DFT results

Compound, Symmetry, Case, Method, Remark, Result
F_i in a-In-Ga-Zn-O (In:Ga:Zn = 1:3:6), -, "fluoride when the charge is -1, with F bonds of 2.11 Å to Zn, 2.15 Å to In and 2.35 Å to a second Zn, Fermi level at the CB minimum, μ_F taken from ½F2", HSE06 (relaxed in HSE06), a learned potential made the glass; not checked against measurements; one site in one model, E_f (q = -1) -3.72 eV
"Ru (0001), bare", -, "(diisopropylamino)silane adsorbed, in-plane cell area 1.01 nm², pressure of the gas 10 Pa", transition-state theory on rev-vdW-DF2//r2SCAN+rVV10, "this method missed its lab check on desorption; a lower, reacted state exists", "lg θ_eq for molecular adsorption at 250 °C, with no reactions considered -5.8"
rock salt ZnO with uncompensated vacancies on 4.17% of the O sites, -, unstrained Zn48O46 supercell, r2SCAN+rVV10, -, cell volume per cation 19.17 Å^3
CH2CCHCCH* dissociation into CH2CCH* and CHC* on Mo(111), -, -, rev-vdW-DF2, -, breaking C–C bond length in the transition state 2.13 Å; magnitude of the TS imaginary frequency with the slab atoms held fixed 250 cm^-1; net charge on the adsorbate at the saddle point (Bader partitioning) -2.36 e; change in forward activation energy on including zero-point energy -0.07 eV
amorphous In-Ga-Zn oxide (In:Ga:Zn = 1:2:1), -, "In atom (neighbours O at 2.14, 2.14, 2.17, 2.18 and 2.23 Å; nearest metal Zn at 2.88 Å; 4.31 Å from the defect) at an O vacancy holding one H (charge 0; as H on metal; the missing O was bonded to 2 In, 1 Ga and 1 Zn; nearest metals In at 1.7 Å, Zn at 1.9 Å, Ga at 2.5 Å, In at 2.7 Å and Zn at 3.9 Å)", LAK on r2SCAN geometries, a learned potential made the glass; this form is never the stable one in HSE06, s-orbital spin population in the atom's PAW sphere 0.003 electrons; p-projected spin density integrated over the atomic PAW sphere -0.001 electrons; n_d↑ − n_d↓ in the atom's PAW sphere 0.001 electrons
rock salt MgO, -, "Li at an interstitial site (Li_i), at the global minimum of its migration energy profile", DFT (PBEsol), not checked against measurements, isotropic elastic dipole in charge state +1 with the Fermi level at the VBM (positive for lattice expansion) 9.0 eV
diamond cubic Si, Fd-3m, "Mn at an interstitial site (Mn_i), charge +1, spin 2, about C3v symmetry, nucleus: Si with 4 Si at 2.34 to 2.41 Å and 1 Mn at 2.47 Å, 2.47 Å from the atom with the most spin, mean of 3 alike", hybrid DFT (HSE06), the isotropic part lacks core polarization, ²⁹Si HFC A_xx (principal value of smallest magnitude) 4.22 MHz; intermediate-magnitude principal value of the ²⁹Si hyperfine tensor 4.84 MHz; largest-magnitude principal value of the ²⁹Si hyperfine tensor 7.81 MHz
amorphous Zr2Al2O7, -, "reaction Zr-O + H2O → Zr-OH + H-O of one molecule with one Zr-O bond, at one 2.28 Å bond picked as typical, with the attacked Zr bonded to 8 O, and the leaving O to 2 Al and 2 Zr at angles of 99°, 102° and 135° to the bond", rev-vdW-DF2 on r2SCAN+rVV10 geometries, "barely checked against measurements; a learned potential made the glass; other bonds change too; probably about 0.2 eV too low, to judge by coupled cluster on molecules; the search is unsure in glasses with a metal; the highest of 2 saddles; the attacked bond doesn't fully break; a higher saddle may lie on the way", saddle-point energy (isolated molecule + pristine glass taken as zero) 2.30 eV; reaction barrier measured from the molecule's most stable state beside the bond 0.31 eV
LiTaO3, R3c, "LiNbO3-type, (11-20)[1-100] shear, other stress components relaxed", DFT (r2SCAN), -, strain normal to the shear plane at 1.4% shear strain 0.0 %; strain normal to the shear plane at 3.5% shear strain 0.1 %; strain normal to the shear plane at 7% shear strain 0.4 %; strain normal to the shear plane at 10.5% shear strain 0.8 %; strain normal to the shear plane at 14% shear strain 1.5 %
α-cristobalite SiO2(101) surface with 4.9 single silanol groups per nm², -, "gain peak (mostly the O-H stretch of hydrogen-bonded OH bonded to Si) in the infrared difference spectrum (after less before, reacting groups only, field normal to the surface, 20 cm-1 line width) of the step O-H* + RuCp2 → O-Ru(C5H5)* + CpH, supercell cross-section 1.6 nm²", r2SCAN+rVV10, not checked against measurements; the product may have lower forms, increase in infrared intensity per cell (equivalent single line of the same height) 17 km/mol
amorphous Ga-Zn oxide (Ga:Zn = 1:1), -, "O atom (neighbours Ga at 1.77 Å (which has 3 O), Ga at 1.80 Å (4 O); 2.88 Å from the defect) at an O vacancy holding two H (charge 0; as two H on metals; the missing O was bonded to 2 Ga and 2 Zn; nearest metals Ga at 1.9 Å, Zn at 2.3 Å, Zn at 2.7 Å, Zn at 3.0 Å and Ga at 3.0 Å)", HSE06 on r2SCAN geometries, such values missed their lab check; a learned potential made the glass, ¹⁷O quadrupolar coupling constant C_Q -5.44 MHz; quadrupolar asymmetry parameter η_Q 0.74
the gas-phase ligand exchange Rh(C2H4)2Cp + AlCl3 → Rh(C2H4)2Cl + AlCpCl2, -, -, transition-state theory with Eckart tunneling on PW6B95-D3(BJ)//ωB97X-D3(BJ), "not checked against measurements; in ωB97M-V at 300 °C it's limited by the products' separation, so only an upper bound; a lower saddle may exist", log10(k_∞/cm³ molecule⁻¹ s⁻¹) at 100 °C -26.3; log10(k_∞/cm³ molecule⁻¹ s⁻¹) at 200 °C -22.5; log10(k_∞/cm³ molecule⁻¹ s⁻¹) at 300 °C -20.0; log10(k_∞/cm³ molecule⁻¹ s⁻¹) at 400 °C -18.2
transition state of the gas-phase ligand exchange Nb((CH3)3CN)(N(CH3)2)3 + SiH2Cl2 → Nb((CH3)3CN)(N(CH3)2)2Cl + SiH2ClN(CH3)2, -, singlet pathway, ωB97X-D3(BJ), -, magnitude of ν_imag 112 cm^-1; sum of Hirshfeld charges on the atoms of the first reactant 0.02 e
dissociation of GaO(OH) into Ga(OH) and O in the gas phase, -, -, PBE0-D3(BJ)//ωB97X-D3(BJ), not checked against measurements, ΔE_diss(0 K) 3.09 eV
Mo(CO)6 on hydroxylated monoclinic ZrO2(-111) with 4.5 bridging OH per nm², -, "molecular adsorption, coverage 0.75 nm⁻²", r2SCAN+rVV10, not checked against measurements, adsorption energy (negative if bound) -0.72 eV
Al, Fm-3m, "vacancy-mediated jump of one Fe solute atom into an adjacent vacant Al site, d = 2.83 Å, Δ(x, y, z) = (0, 0.5, 0.5) in fractional coordinates", PBEsol + a wind-force scattering model, the same calculation in r2SCAN missed its lab check; the functionals differ widely, wind effective charge–resistivity product K for current along the hop direction (negative if the atom is pushed with the electrons) -730 micro-ohm cm
"C2H6 adsorbed on hydroxylated hexagonal La2O3(0001), with 10.0 OH per nm²", -, "coverage 0.83 per nm², intact", RPBE-D3//r2SCAN+rVV10, "not checked against measurements; one of several forms of this termination; the surface is metastable, as it has a lower form", adsorption energy (negative if bound) -0.33 eV
Ag, Fm-3m, "step along [001] on the (110) surface, unreconstructed, one layer high, from the vicinal (650) surface with terraces 15.8 Å wide", DFT (PBEsol), "rough, as it depends on the slab's thickness; such dipoles came out smaller than the few measured ones", electric dipole moment of one repeat length of step (positive for work function change ΔΦ < 0) 0.057 D
isolated neutral Mg–Zn diatomic system, -, "lowest electronic state found, positive when Zn carries the partial positive charge", scalar-relativistic r2SCAN, -, electric dipole moment at an internuclear distance of 0.2 Å -5.89 D; electric dipole moment at an internuclear distance of 0.25 Å -3.96 D; electric dipole moment at an internuclear distance of 0.3 Å -3.47 D; electric dipole moment at an internuclear distance of 0.35 Å -2.44 D; electric dipole moment at an internuclear distance of 0.4 Å -0.17 D; electric dipole moment at an internuclear distance of 0.45 Å 1.06 D
gaseous Fe(C4H6)(CO), -, name: (butadiene)(carbonyl)iron, B2GP-PLYP-D3(BJ)//ωB97X-D3(BJ), not checked against measurements, adiabatic ionisation potential (AIP) 6.57 eV
a single Mn adatom on Cu(100), -, -, transition-state theory on r2SCAN+rVV10, this method missed its lab check on barriers, per-path rate constant for hopping in the lowest-barrier direction at 25 °C 340000 s⁻¹; per-path rate constant for hopping in the lowest-barrier direction at 100 °C 8.5e+06 s⁻¹; per-path rate constant for hopping in the lowest-barrier direction at 250 °C 3.4e+08 s⁻¹; per-path rate constant for hopping in the lowest-barrier direction at 400 °C 2.6e+09 s⁻¹
the reaction TiCpN* → Ti(Cp)* + N* on N/Ti-terminated TiN(100), -, -, r2SCAN+rVV10//rev-vdW-DF2, this method puts whole depositions too far uphill, reaction energy at infinite separation of the adsorbed species 2.85 eV
H3O⁺-mediated Si–N hydrolysis in the SiN_x cluster model Si(NH2)3-NHSi(NH2)3 in aqueous acid, -, "associative attack at 1 molar etchant, with 3 more water molecules included explicitly", ωB97M-V/SMD//B3LYP-D4, this method missed its lab check, "G_rel of the reactant complex (RC) at 25 °C, with the infinitely separated reactants set to zero -40.3 kJ mol⁻¹; ΔG_TS1 relative to the sum of the isolated reactants (Si–O bond making, T = 25 °C) -10.4 kJ mol⁻¹; G_rel of the 1st intermediate (adduct, T = 25 °C, referenced to separated reactants) -29.8 kJ mol⁻¹; ΔG(IM2) relative to isolated reactants (adduct, T = 25 °C) -53.9 kJ mol⁻¹; Gibbs free energy change at 25 °C from the isolated reactants to the third transition state (transfer of hydrogen) -44.7 kJ mol⁻¹; G(INT3, adduct) − G(separated reactants) at 25 °C -85.5 kJ mol⁻¹"
Si0.5Ge0.5(100) (2×1) reconstruction with one Cl on each atom of the dimers, -, "etch step (*Si)SiCl3 + Cl(g) → *Si• + SiCl4(g) (Cl• breaking the last Si-Si back bond; once the site has reacted with 2 Cl2), 1.22 nm^2 surface supercell", transition-state theory on rev-vdW-DF2//r2SCAN+rVV10, r2SCAN+rVV10 missed its lab check on barriers; includes the strain of a crowded layer; one random arrangement of the alloy; semilocal DFT tends to lower or remove radicals' barriers, "log10 of the surface reaction rate constant in s⁻¹ at 25 °C, from the adsorbed state 5.7; log10 of the surface reaction rate constant in s⁻¹ at 250 °C, from the adsorbed state 8.5; log10 of the surface reaction rate constant in s⁻¹ at 600 °C, from the adsorbed state 10.0"
Ti(OiPr)4 adsorbed on bare monoclinic HfO2(-111), -, "coverage 0.57 per nm², intact", r2SCAN+rVV10, -, surface distortion energy 0.61 eV; adsorbate distortion energy 1.19 eV; adsorbate-surface interaction energy relative to the deformed fragments -5.74 eV; nonlocal dispersion contribution to the adsorption energy -1.19 eV
amorphous phase of In-Ga-Zn-O with 3:1:2 cation stoichiometry, -, "O atom (bonded to 1 In, 1 Ga and 1 Zn; to 2 In, 1 Ga and 1 Zn without the defect; 3.10 Å from the defect) at an O vacancy holding two H (charge 0; as two H on metals; the missing O was bonded to 1 In, 1 Ga and 2 Zn; nearest metals Zn at 1.9 Å, Ga at 1.9 Å, Zn at 2.2 Å, In at 2.8 Å and Ga at 3.4 Å)", LAK on r2SCAN geometries, such values missed their lab check; a learned potential made the glass, ¹⁷O quadrupolar coupling constant C_Q 3.74 MHz
bare RuAl(110), -, "C atom (in C12H13Ru; bonded to 2 C and Ru, and to Ru of the surface) of reacted (benzene)(1,3-cyclohexadiene)ruthenium (split into C12H13Ru (on Al and Ru) and H (on Ru)), coverage 1.00 per nm²", r2SCAN ΔSCF on r2SCAN+rVV10 geometries, "its lab check passed, but had no case like this; other products may be lower", C 1s XPS peak position on a Fermi-referenced binding-energy scale calibrated with one measured line 284.16 eV
isolated neutral C–Pt diatomic system, -, "lowest state found, head-on (180° c.m. scattering), c.m. energies", scalar-relativistic PBE0, "not checked against measurements; lacks spin-orbit coupling, which matters here", distance of closest approach r_0 at E = 1 eV 1.287 Å; distance of closest approach r_0 at E = 3 eV 1.253 Å; distance of closest approach r_0 at E = 10 eV 1.167 Å; distance of closest approach r_0 at E = 30 eV 1.032 Å; distance of closest approach r_0 at E = 100 eV 0.840 Å
gaseous Cu(OH)(dmap), -, name: (1-dimethylamino-2-propoxo)(hydroxo)copper, binary-encounter-Bethe (BEB) theory on Hartree-Fock orbitals with an ωB97M-V threshold, not checked against measurements; Hartree-Fock's electronic state may differ from DFT's, total electron-impact ionization cross section at 70 eV 19.5 Å²; total electron-impact ionization cross section at 100 eV 19.8 Å²; total electron-impact ionization cross section at 200 eV 16.9 Å²; total electron-impact ionization cross section at 500 eV 10.6 Å²; total electron-impact ionization cross section at 1000 eV 6.62 Å²
isolated neutral H–Hg diatomic system, -, "lowest potential curve found, separated-atom asymptote set to zero", scalar-relativistic ωB97M-V, not checked against measurements, pair potential V(r) at r = 0.3 Å 538.3 eV; pair potential V(r) at r = 0.35 Å 372.6 eV; pair potential V(r) at r = 0.4 Å 264.4 eV; pair potential V(r) at r = 0.45 Å 190.9 eV; pair potential V(r) at r = 0.5 Å 139.8 eV; pair potential V(r) at r = 0.6 Å 77.89 eV
amorphous InGaZnO4 with a low mass density of 5.24 g cm⁻³, -, "Ga atom (bonded to 4 O; 3.85 Å from the defect) at interstitial H (charge -1; as H on metal; nearest metals Zn at 1.7 Å, Zn at 1.8 Å, Zn at 2.9 Å, In at 3.0 Å and Ga at 3.6 Å)", HSE06 on r2SCAN geometries, such values missed their lab check; a learned potential made the glass; usually not the lowest form at this charge; includes a lasting rearrangement of the glass, gallium-71 quadrupolar coupling C_Q -29.0 MHz
reaction Ti(N(CH3)2)2(C2H5)Cl* → Ti(N(CH3)2)2(C2H4)Cl* + H* on Al-terminated Al3Ti(110), -, -, r2SCAN+rVV10//rev-vdW-DF2, the same calculation in rev-vdW-DF2 missed its lab check; further bonds break past the saddle, transition-state energy relative to the adsorbed reactant 0.57 eV